According to transition-state theory on r²SCAN+rVV10, H2 adsorbed on a full inhibitor layer of butanoic acid (bound by nPrCOOH → C4H7O2* + ½ H2; 6.1 per nm²) on clean Cu(111) (1.48 nm² supercell, gas pressure 10 Pa) (remark: this method missed its lab check on layers' densities and losses) has a log10 of the equilibrium fractional coverage by the intact molecule, ignoring reactions (250 °C) of -9.8. According to rev-vdW-DF2//r²SCAN+rVV10, the reaction MoO2Cl2 → MoO2Cl* + Cl* at a full inhibitor layer of aniline (bound by aniline → C6H6N* + ½ H2; 4.0 per nm²) on Ru(0001) + (2×2)-O_hcp at θ = 1/4 (lateral cell area: 1.76 nm²) (remark: not checked against measurements; the inhibitors move aside, over an unknown barrier) has a reaction energy (from the separated reactants to the adsorbed products) of 0.30 eV. According to transition-state theory on ωB97M-V//r²SCAN+rVV10, the reaction O-H* + MoO2Cl2 → O-MoO2Cl* + HCl at a full inhibitor layer of trimethoxy(propyl)silane (bound by Si(nPr)(OMe)3 + H* → SiC5H13O2* + CH4O; 2.0 per nm²), less one molecule per cell, on amorphous WO3 with 4.1 OH per nm² (a model of tungsten's native oxide) (1.46 nm² cell, gas at 10 Pa) (remark: not checked against measurements; from a constrained structure, not a true saddle; one patch of a glass that a learned potential made; with estimated vibrations) has a Arrhenius activation energy of the reaction from the adsorbed state (400 °C) of 0.52 eV, a log10 of the rate constant of the reaction from the adsorbed state in s⁻¹ (400 °C) of 9.4, a log10 of the reverse rate constant in s⁻¹ (400 °C) of 10.8 and a log10 of the reaction probability per collision (400 °C) of -4.0. According to transition-state theory on ωB97M-V//r²SCAN+rVV10, the reaction CCTBA → Co2(CO)5(C6H10)* + CO (CCTBA = dicobalt hexacarbonyl tert-butylacetylene) on amorphous SiO2 film surface with an areal OH density of 4.1/nm² (1.45 nm² supercell, gas pressure 10 Pa) (remark: r2SCAN+rVV10 missed its lab check on sticking probabilities; an approximate top, which may be no true saddle; an unconfirmed saddle; its electronic state is in doubt; one patch of a glass that a learned potential made; the saddle may be that of another motion; the slab has a lower form; with estimated vibrations) has a log10 of the net rate per site in s⁻¹, ignoring competing reactions (150 °C) of -5.0, a log10 of the net rate per site in s⁻¹, ignoring competing reactions (250 °C) of -4.2, a log10 of the net rate per site in s⁻¹, ignoring competing reactions (350 °C) of -3.6 and a log10 of the net rate per site in s⁻¹, ignoring competing reactions (450 °C) of -3.1. At the HSE06-D3(BJ)//r²SCAN+rVV10 level, the reaction Hf(NMe2)4 → HfC8H24N4(H)* (in which the surface's O-H bond parts, with what it took from the surface in brackets; Hf(NMe2)4 = tetrakis(dimethylamido)hafnium) at a full inhibitor layer of CF3C2H4SH (bound by CF3C2H4SH + OH* → C3H4SF3* + H2O; 3.3 per nm²) on amorphous HfO2 film surface with an areal OH density of 6.7/nm² (lateral cell area: 1.19 nm²) (remark: not checked against measurements; from a constrained structure, not a true saddle; one patch of a glass that a learned potential made) shows a transition-state energy (relative to the separated reactants) of -0.39 eV and an activation barrier (from the adsorbed state) of 0.42 eV. According to transition-state theory on ωB97M-V//r²SCAN+rVV10, bis(N,N'-diisopropylacetamidinato)cobalt adsorbed on amorphous Si3N4 with 4.3 NH2 and 4.3 NH per 100 Å² of surface (lateral cell area: 2.33 nm²) (remark: not checked against measurements; one patch of a glass that a learned potential made; the slab has a lower form) has a Arrhenius activation energy of molecular desorption (250 °C) of 1.30 eV, a log10 of the rate constant of molecular desorption in s⁻¹ (150 °C) of 3.9, a log10 of the rate constant of molecular desorption in s⁻¹ (250 °C) of 6.9, a log10 of the rate constant of molecular desorption in s⁻¹ (350 °C) of 8.9 and a log10 of the rate constant of molecular desorption in s⁻¹ (450 °C) of 10.3. According to r²SCAN+rVV10, the reaction Ru(cymene)(chd) → Ru(chd)* + cymene* (Ru(cymene)(chd) = (1,3-cyclohexadiene)(p-cymene)ruthenium) on clean Pt(111) (lateral cell area: 1.07 nm²) (remark: this method missed its lab check on barriers; crowded by its periodic images; from a constrained structure, not a true saddle; its electronic state is in doubt; the adsorbed molecule has a nearly broken bond) has an activation barrier (from the adsorbed state) of 0.59 eV. According to transition-state theory on r²SCAN+rVV10, the reaction O-[C6H11]* + Hf(NMe2)4 → O-Hf(NMe2)3* + [C6H11]NMe2* (Hf(NMe2)4 = tetrakis(dimethylamido)hafnium) at a full inhibitor layer of 3-hexyne (bound by hexyne + H* → C6H11*; 2.8 per nm²), less one molecule per cell, on OH-terminated wz-CoO(0001), 5.7 bridge-bonded OH per nm², a model for cobalt's native oxide (1.40 nm² supercell, gas pressure 10 Pa) (remark: not checked against measurements; an unconfirmed saddle; the product can fall back, so it assumes a further step that takes 1 s; with estimated vibrations) has a log10 of the net rate per site in s⁻¹, ignoring competing reactions (150 °C) of -13.7, a log10 of the net rate per site in s⁻¹, ignoring competing reactions (250 °C) of -14.1 and a log10 of the net rate per site in s⁻¹, ignoring competing reactions (350 °C) of -15.3. At the r²SCAN+rVV10 level, tricarbonyl(trimethylenemethane)ruthenium adsorbed on Si0.5Ge0.5(100) with Si-OH and Ge-H on every dimer, zigzagging between the two sides of the row (lateral cell area: 1.22 nm²) (remark: not checked against measurements; one random arrangement of the alloy) shows a molecular adsorption energy (negative if bound) of -0.63 eV. According to rev-vdW-DF2//r²SCAN+rVV10, WOCl4 adsorbed on a full inhibitor layer of aniline (bound by aniline → C6H6N* + ½ H2; 2.7 per nm²), less one molecule per cell, on clean W(110) (lateral cell area: 1.48 nm²) (remark: not checked against measurements) has a molecular adsorption energy (negative if bound) of -4.47 eV. According to transition-state theory on optB88-vdW//r²SCAN+rVV10, MoCl5 adsorbed on a full inhibitor layer of hexanethiol (bound by HexSH → C6H13S* + ½ H2; 5.9 per nm²) on bare Mo(110) (1.54 nm² cell, gas at 10 Pa) (remark: not checked against measurements; each molecule is taken to wait as the bound ion; the adsorbed precursor is ionized, so this holds only at about one per cell; with estimated vibrations) has a log10 of the equilibrium fractional coverage by the intact molecule, ignoring reactions (400 °C) of -3.8. At the transition-state theory on rev-vdW-DF2//r²SCAN+rVV10 (no better than guessing on published processes) level, the initial uptake of tris(acetylacetonato)ruthenium with no inhibitor on pristine W(110) compared with an amorphous Si3N4 surface carrying 4.3 NH2 and 4.3 NH groups per nm² (10 Pa precursor partial pressure) (remark: this method missed its lab check on sticking probabilities; first steps on ideal surfaces, not a film's selectivity; one patch of a glass that a learned potential made; the slab has a lower form; this approach missed its lab check on selectivity; uptake on W(110) may be too high) shows a log10 of the uptake rate on W(110) over that on Si3N4 (150 °C) of 16.0, a log10 of the uptake rate on W(110) over that on Si3N4 (250 °C) of 14.4 and a log10 of the uptake rate on W(110) over that on Si3N4 (350 °C) of 13.3. At the transition-state theory on r²SCAN+rVV10 level, Mo(CO)6 adsorbed on a full inhibitor layer of ethanethiol (bound by EtSH → C2H5S* + ½ H2; 5.0 per nm²) on clean TiN(100) (lateral cell area: 1.78 nm²) (remark: not checked against measurements; its electronic state is in doubt; with estimated vibrations) shows a log10 of the rate constant of molecular desorption in s⁻¹ (150 °C) of 12.8. At the r²SCAN+rVV10 level, MoCl5 adsorbed on Si(100)-(2×1), with one OH and one H on each dimer, and every OH on the same side of the row (1.18 nm² cell) (remark: not checked against measurements; a lower, reacted state exists; includes a surface proton's move) shows a molecular adsorption energy (negative if bound) of -1.67 eV. At the transition-state theory on optB88-vdW//r²SCAN+rVV10 level, tetrakis(dimethylamido)hafnium adsorbed on a full inhibitor layer of aniline (bound by aniline + OH* → C6H6N* + H2O; 3.3 per nm²) on hydroxyl-covered hexagonal La2O3(0001) (OH coverage 10.0 nm⁻²) (lateral cell area: 1.20 nm²) (remark: not checked against measurements; the slab has a lower form; the surface has many forms, and lower ones may exist; with estimated vibrations) shows a Arrhenius activation energy of molecular desorption (250 °C) of 0.91 eV, a log10 of the rate constant of molecular desorption in s⁻¹ (150 °C) of 8.3, a log10 of the rate constant of molecular desorption in s⁻¹ (250 °C) of 10.4 and a log10 of the rate constant of molecular desorption in s⁻¹ (350 °C) of 11.7. According to transition-state theory on HSE06-D3(BJ)//r²SCAN+rVV10, the reaction MoO2Cl2 → MoO2Cl* + Cl* at a full inhibitor layer of (dimethylamino)trimethylsilane (bound by SiMe3(NMe2) + H* → SiC3H9* + C2H7N; 2.8 per nm²), less one molecule per cell, on ZnO(0001) (wurtzite, hydroxylated, bridging OH 5.6/nm²) (1.44 nm² supercell, gas pressure 10 Pa) (remark: not checked against measurements; the polar slab has an unscreened field; with estimated vibrations) has a Arrhenius activation energy of the reaction from the adsorbed state (400 °C) of 0.50 eV, a log10 of the rate constant of the reaction from the adsorbed state in s⁻¹ (400 °C) of 9.5, a log10 of the reverse rate constant in s⁻¹ (400 °C) of 6.1 and a log10 of the forward rate per site in s⁻¹, ignoring the reverse reaction (400 °C) of 4.2. According to transition-state theory on HSE06-D3(BJ)//r²SCAN+rVV10, tetrakis(dimethylamido)hafnium adsorbed on a full inhibitor layer of 3-hexyne (bound by hexyne + H* → C6H11*; 2.7 per nm²), less one molecule per cell, on amorphous MoO3 slab with a surface OH density of 4.1 per nm², modeling the native oxide on molybdenum (1.46 nm² supercell, gas pressure 10 Pa) (remark: not checked against measurements; one patch of a glass that a learned potential made; with estimated vibrations) has a log10 of the equilibrium fractional coverage by the intact molecule, ignoring reactions (250 °C) of -7.3. According to rev-vdW-DF2//r²SCAN+rVV10, the reaction C2H5O* + H2 → EtOH + H* at a full inhibitor layer of ethanol (bound by EtOH → C2H5O* + ½ H2; 5.4 per nm²) on clean Co(0001) (lateral cell area: 1.47 nm²) (remark: r2SCAN+rVV10 missed its lab check on layers' densities and losses) has a transition-state energy (relative to the separated reactants) of 0.56 eV, a reaction energy (from the separated reactants to the adsorbed products) of -0.30 eV, a reaction energy (from the separated reactants to the separated products) of 0.16 eV and a desorption energy of the gaseous product of 0.46 eV. According to ωB97M-V//r²SCAN+rVV10, H2 adsorbed on hydroxylated monoclinic ZrO2(-111), with 4.5 bridging OH per nm², carrying the product of O-H* + Mo(NMe2)4 → O-Mo(NMe2)3* + HNMe2 (lateral cell area: 1.33 nm²) (remark: not checked against measurements; a bond of the adsorbed molecule is much longer than in the gas; includes a rearrangement of the surface; the precursor's own reaction is doubtful) has a molecular adsorption energy (negative if bound) of 0.02 eV. According to transition-state theory on HSE06-D3(BJ)//r²SCAN+rVV10, the reaction Ru(cymene)(chd·H)* + H2 → Ru(chd·H)(H2)* + cymene (with the co-reactant's H-H bond parted) on AlN(0001), with NH2 on three in four of the top Al atoms and NH3 on the rest, carrying the product of N-H* + Ru(cymene)(chd) → N-Ru(cymene)(chd·H)* (1.00 nm² supercell, gas pressure 10 Pa) (remark: not checked against measurements; a lower path may exist; crowded by its periodic images; the ligand could probably leave far faster unaided; the polar slab has an unscreened field; the precursor's own reaction is doubtful; the reference surface relaxed to a lower form) has a log10 of the reverse rate constant in s⁻¹ (250 °C) of 3.2 and a log10 of the reaction probability per collision (250 °C) of -0.3. According to optB88-vdW//r²SCAN+rVV10, the reaction Mo(cht)(CO)3 → Mo(cht)(CO)2* + CO* (Mo(cht)(CO)3 = tricarbonyl(cycloheptatriene)molybdenum) on bare c-TaN(100) (distorted) (lateral cell area: 1.54 nm²) (remark: r2SCAN+rVV10 missed its lab check on barriers; a structure isn't fully relaxed; its electronic state is in doubt; the adsorbed molecule has a nearly broken bond; the ideal slab's distortion is peculiar to this cell) has an activation barrier (from the adsorbed state) of 1.65 eV.